Simulation summary

| Formula | System | Method | Remark | Thermochemical threshold Eth(0 K) [eV] |
|---|---|---|---|---|
| gas-phase dissociative attachment (e + Sn(OH)3 → OH⁻ + Sn(OH)2) | - | B2GP-PLYP-D3(BJ)//ωB97X-D3(BJ) | not checked against measurements | -0.04 |
| electron-induced dipolar dissociation of gaseous CHFI into H⁻ and CFI⁺ | - | CCSD(T)//ωB97X-D3(BJ) | not checked against measurements | 11.89 |
| the gas-phase dissociative ionization e⁻ + GaMe(OMe) → GaMe⁺ + OCH3 + 2 e⁻ | - | PBE0-D3(BJ)//ωB97X-D3(BJ) | not checked against measurements | 9.95 |
| VO⁺ + NH2 + 2e⁻ channel in electron ionization of gas-phase VO(NH2) | - | ωB97M-V//ωB97X-D3(BJ) | not checked against measurements | 10.63 |
| the gas-phase dissociative electron attachment e⁻ + SnMe2(SiH3) → SnMe(SiH3)⁻ + CH3 | - | B2GP-PLYP-D3(BJ)//ωB97X-D3(BJ) | not checked against measurements | 0.42 |
| gas-phase dissociative ionization e⁻ + GaMe(CF3) → Ga(CF3) + CH3⁺ + 2 e⁻ | - | ωB97M-V//ωB97X-D3(BJ) | not checked against measurements | 11.01 |
| Ge(OH)⁺ + OH + 2e⁻ channel in electron ionization of gas-phase Ge(OH)2 | - | r2SCAN-D4//ωB97X-D3(BJ) | not checked against measurements | 11.43 |
| the gas-phase dissociative electron attachment e⁻ + LaCl2(NMe2) → LaCl(NMe2) + Cl⁻ | - | PBE0-D3(BJ)//ωB97X-D3(BJ) | not checked against measurements | 1.78 |
| gas-phase dissociative ionization e⁻ + Al(NMe2)3 → Al(NMe2)2 + NMe2⁺ + 2 e⁻ | - | B2GP-PLYP-D3(BJ)//ωB97X-D3(BJ) | not checked against measurements; a ground state's spin is unsure; the ion is taken intact, though it has a lower isomer | 12.78 |
| the gas-phase dissociative electron attachment e⁻ + nPr → C3H6 + H⁻ | parent molecule: propyl radical | r2SCAN-D4//ωB97X-D3(BJ) | not checked against measurements | 0.91 |
| the gas-phase dissociative electron attachment e⁻ + tmeda → (CH3)2NCHCH2N(CH3)2 + H⁻ | parent molecule: tetramethylethylenediamine | CCSD(T)//ωB97X-D3(BJ) | not checked against measurements | 3.09 |
| gas-phase ion-pair formation e⁻ + BMeBr → BBr⁻ + CH3⁺ + e⁻ | - | ωB97M-V//ωB97X-D3(BJ) | not checked against measurements | 12.40 |
| gas-phase dissociative ionization e⁻ + WO(NMe2)2 → WO(NMe2)⁺ + NMe2 + 2 e⁻ | - | r2SCAN-D4//ωB97X-D3(BJ) | not checked against measurements; a ground state's spin is unsure | 11.09 |
| gas-phase dissociative electron attachment e⁻ + GeCl2(OiPr) → GeCl(OiPr) + Cl⁻ | - | PBE0-D3(BJ)//ωB97X-D3(BJ) | not checked against measurements | -1.56 |
| gas-phase dissociative ionization e⁻ + Htriaz → CH3CHNNNHCH(CH3)2 + CH3⁺ + 2 e⁻ | parent molecule: 1,3-diisopropyltriazene | ωB97M-V//ωB97X-D3(BJ) | - | 12.70 |
| CO⁺ + GaCl3 + 2e⁻ fragmentation channel of gas-phase GaCl3(CO) under electron impact | - | r2SCAN-D4//ωB97X-D3(BJ) | not checked against measurements | 14.19 |
| gas-phase dissociative ionization e⁻ + SeCl(NEtMe) → Se(NEtMe) + Cl⁺ + 2 e⁻ | - | PBE0-D3(BJ)//ωB97X-D3(BJ) | not checked against measurements | 15.55 |
| gas-phase dissociative ionization e⁻ + SnHMe3 → SnMe3⁺ + H + 2 e⁻ | - | PBE0-D3(BJ)//ωB97X-D3(BJ) | not checked against measurements | 9.42 |
| the gas-phase dissociative electron attachment e⁻ + SiH2(nPr) → SiH2⁻ + nPr | - | B2GP-PLYP-D3(BJ)//ωB97X-D3(BJ) | not checked against measurements | 1.61 |
| the gas-phase dissociative electron attachment e⁻ + TiCl4(NCMe) → TiCl3(NCMe)⁻ + Cl | NCMe: acetonitrile | ωB97M-V//ωB97X-D3(BJ) | not checked against measurements | 1.33 |
| gas-phase dissociative ionization e⁻ + AlMe2(NEt2) → AlMe(NEt2) + CH3⁺ + 2 e⁻ | - | ωB97M-V//ωB97X-D3(BJ) | not checked against measurements | 13.44 |
| gas-phase dissociative electron attachment e⁻ + PH2(NHtBu) → PH(NHtBu)⁻ + H | - | B2GP-PLYP-D3(BJ)//ωB97X-D3(BJ) | not checked against measurements | 2.48 |
| gas-phase dissociative electron attachment e⁻ + Hf(MeCp)2Me → Hf(MeCp)2⁻ + CH3 | - | ωB97M-V//ωB97X-D3(BJ) | not checked against measurements | 3.27 |
| electron-induced dipolar dissociation of gaseous PdF3 into F⁻ and PdF2⁺ | - | ωB97M-V//ωB97X-D3(BJ) | not checked against measurements; a ground state's spin is unsure | 10.06 |